A Na-for-Al substitution in wurtzite aluminum nitride (charge +1, spin 3/2, about C3v symmetry, nucleus: N with 4 Al at 1.87 to 1.90 Å, 2.85 Å from the atom with the most spin, mean of 6 alike) was studied in DD-PBE0 on HSE06 geometries, where its isotropic hyperfine parameter A_iso of ¹⁴N equals 1.00 MHz, its ¹⁴N anisotropic hyperfine constant b (A∥ = a + 2b) equals 0.89 MHz, its CQ(¹⁴N) equals -0.07 MHz and its integrated spin magnetization in the atom's Voronoi volume equals 0.045 electrons.
Within r2SCAN, Au on Ta's site in Ta5N6 in P63/mcm (the lowest of the inequivalent sites) is found to have a Bader charge on Au of 0.45 e, a magnetic moment on the Au atom of 0 μB, a relaxation volume ΔV_rel of 6.5 Å3, a shortest Au-N interatomic distance of 2.29 Å and a shortest Au-Ta interatomic distance of 2.82 Å.
Within r2SCAN-D4//ωB97X-D3(BJ), the gas-phase dissociative electron attachment e⁻ + SbCl2(OtBu) → SbCl(OtBu)⁻ + Cl (remark: not checked against measurements) is found to have a thermochemical threshold Eth(0 K) of 2.09 eV.
Within rev-vdW-DF2, the cleavage of CH3C(CH2)N* into CH3C(CH)N* and H* on the Al/Cu-terminated (101) surface of θ-phase CuAl2 (remark: this method missed its lab check; the surface itself rearranges) is found to have an activation barrier relative to the adsorbed reactant of 1.02 eV.
an orthorhombic (Pca2_1) ZrO2(111) ferroelectric capacitor with Ru(0001) electrodes at zero bias (6 cation planes thick, hcp Ru strained to fit the film, abrupt single-domain model, polarization counted from cubic fluorite, with 1/2 O added and 1/2 H added for each outermost cation at its top interface, polarized toward the top interface) was studied in PBEsol with a finer k-mesh on r2SCAN+rVV10 geometries (remark: the same calculation in HSE06 missed its lab check), where its electron Schottky barrier height with polarization pointing away from the interface equals 1.45 eV, its φBn at the interface where P points from the film into the electrode equals 1.99 eV, its hole SBH at the interface on the tail side of the polarization vector equals 2.38 eV and its hole barrier height for polarization directed toward the interface equals 1.84 eV.
La on C's site in 4H-SiC in P63mc (4H polytype, hexagonal (h) C site, charge +2, 1 unpaired electron, La relaxed off the site) was studied in HSE06 (remark: from a small supercell, whose images affect the defect strongly), where its on-site IFC of La (softest axis) equals 14.5 eV/Å², its on-site force constant of La along the intermediate principal axis equals 16.0 eV/Å² and its maximum principal value of the onsite force-constant tensor Φii of the lanthanum atom equals 18.7 eV/Å².
Within LAK with a full core hole on r2SCAN geometries, the mean spectrum of 64 random O atoms in non-crystalline InGaZnO4 formed by cooling at 270 kelvin per picosecond (defect-free, 1 eV broadening, energy scale calibrated to ZnO's measured peak) (remark: not checked against measurements; a learned potential made the glass) is found to have an O K-edge peak absorption cross section (single peak) of 0.92 Mb.
Within HSE06, an Au-for-Al substitution in corundum (aluminium oxide) (net spin 2 μB at charge 0 and 1 μB at charge -1) (remark: the carrier changes its orbital on the way; from an extrapolated curve; such barriers missed their lab check, and real ones can be far lower) is found to have a classical barrier to electron trapping by the defect in charge state 0, from configuration-coordinate curves of 1.77 eV.
Within r2SCAN+rVV10, the reaction Zn-O + H2 → Zn-H + H-O of one molecule with one Zn-O bond in amorphous ZnSnO3 (at one 2.07 Å bond picked as typical, with the attacked Zn bonded to 4 O, and the leaving O to 3 Zn and 1 Sn at angles of 80°, 109° and 125° to the bond) (remark: this method missed its lab check on reaction energies; a learned potential made the glass; other bonds change too; the search is unsure in glasses with a metal; reducing the cations instead may be far more favourable; the energy may include a settling of the glass) is found to have a reaction energy relative to the gas-phase molecule and the pristine glass (negative = exothermic) of 1.56 eV.
Within LAK with a full core hole on r2SCAN geometries, an O atom (of a hydroxyl; neighbours Zn at 1.99 Å (which has 4 O), Zn at 2.00 Å (4 O), Zn at 2.08 Å (4 O); H at 0.977 Å; 0.98 Å from the defect) at interstitial H (charge +1; as a hydroxyl; nearest metals Zn at 2.5 Å, Zn at 2.5 Å, Zn at 2.5 Å, Zn at 2.6 Å and Zn at 2.7 Å) in amorphous ternary oxide containing indium and zinc in a mole ratio of 1 to 5 (1 eV broadening, energy scale calibrated to ZnO's measured peak) (remark: not checked against measurements; a learned potential made the glass) is found to have an O K-edge XANES peak height (absolute cross section, peak 1 of 3) of 1.13 Mb, a maximum cross-section σ_max of O K-edge absorption peak 2 of 3 of 1.14 Mb and an O K-edge NEXAFS cross section at the 3rd of 3 maxima of 0.50 Mb.
Within harmonic transition-state theory on rev-vdW-DF2, the reaction Ti(CH3)(NH3)Cp2* → Ti(CH3)Cp2* + NH3* on N/Ti-terminated TiN(100) (remark: this method missed its lab check on barriers) is found to have a log10 of the forward rate coefficient in s⁻¹ at 200 °C of 10.3, a log10 of the forward rate coefficient in s⁻¹ at 300 °C of 10.9, a log10 of the forward rate coefficient in s⁻¹ at 400 °C of 11.3 and a base-10 logarithm of the per-site reverse rate constant in s⁻¹ at 300 °C and unit coverages of 1.5.
C on Mo's site in 2H-MoS2 in P63/mmc was studied in HSE06, where its (0/-) level's depth below the conduction band minimum equals 0.89 eV.
Within PBEsol, the band of the antisymmetric Si-N stretch of N bonded to Hf and two Si (one mode per cell) at the reacting site after the step N-H* + N-Hf(NH2)3* → (N)2Hf(NH2)2* + NH3 (earlier: HfCl4 binds at N-H and loses Cl as HCl, then NH3 replaces the grafted group's Cl with NH2, releasing HCl (three times)) on β-Si3N4(0001) with 6.0 NH2 and 6.0 NH per nm² (1.5 nm² cell) (remark: such values missed their lab check in r2SCAN+rVV10; the product may have lower forms) is found to have a harmonic normal-mode frequency of 1108 cm^-1.
Within HSE06, the complex formed by a Ba-for-Hf substitution and a Ta-for-Hf substitution in monoclinic hafnium dioxide (net spin 0 μB at charge -1 and 1 μB at charge -2) (remark: such energies were too low in their lab check) is found to have a vertical photoionisation energy for electron release from charge state -2 of 1.67 eV.
Within rev-vdW-DF2, CH3OH adsorbed on C6H6-precovered Mo(110) with 1.7 C6H6 per nm² (1.75 nm² cell) (remark: this method missed its lab check on clean surfaces) is found to have an adsorption energy ΔE_ads (exothermic negative) of -0.75 eV.
Interstitial B in TiSi2 in Cmcm (most stable site, B next to 3 Si and 2 Ti) was studied in r2SCAN, where its ħω_min of the three B normal modes (frozen host) equals 68 meV, its second-lowest of the three local vibrational mode energies of B (host atoms fixed) equals 99 meV and its energy of the highest of the three local vibrational modes of B in a frozen host lattice equals 99 meV.